DFT results

DFT-r2SCAN gives ThB2C2 (P4/mbm) a bulk modulus of 205 GPa.